According to DFT-r2SCAN, the (100) surface of AlAs (Pbam) has a surface energy of 0.7 J/m². According to DFT-r2SCAN, the (113) surface of Sc3MgAl7Ge (Pmmm) has a surface energy of 1.2 J/m². According to DFT-r2SCAN, the (111) surface plane of BeAu2 (Pnnm) (remark: perhaps lowered by a distortion) has a surface energy of 0.8 J/m². At the DFT-r2SCAN level, the (010) surface plane of Bi7YTl8O16 (P2) shows a surface energy of 0.1 J/m². According to DFT-r2SCAN, the (001) surface plane of BeAc2O4 (P2_1/c) has a surface energy of 1.0 J/m². At the DFT-r2SCAN level, the (100) surface plane of SnZnOs4Ta2 (P4/mmm) shows a surface energy of 2.5 J/m². According to DFT-r2SCAN, the (221) surface of B2 WMo (Pm-3m) has a surface energy of 3.6 J/m². At the DFT-r2SCAN level, the (11-20) surface plane of aluminum oxyfluoride (P-6m2) shows a surface energy of 0.6 J/m². At the DFT-r2SCAN level, the (101) surface plane of bismuth copper oxyselenide (P4/nmm) shows a surface energy of 0.5 J/m². At the r²SCAN+rVV10 level, the (210) surface of zinc-blende InSb (F-43m) shows a surface energy of 0.7 J/m². According to DFT-r2SCAN, the (211) surface plane of Sn9Ga (I-4) has a surface energy of 0.6 J/m². According to DFT-r2SCAN, the (31-2) surface plane of V2NbBi2Cs3O12 (C2/c) has a surface energy of 0.4 J/m². At the DFT-r2SCAN level, the (11-2) surface plane of In3BiPbTl2S8 (C2/m) shows a surface energy of 0.2 J/m². According to r²SCAN+rVV10, the (11-26) surface of Li2S (P63/mmc) has a surface energy of 0.1 J/m². According to r²SCAN+rVV10, the (221) surface plane of Na6O5PCl (F-43m) (remark: perhaps lowered by a distortion) has a surface energy of 0.7 J/m². According to DFT-r2SCAN, the (101) surface of ZnHf2Zr3Ta2O16 (P1) has a surface energy of 1.4 J/m².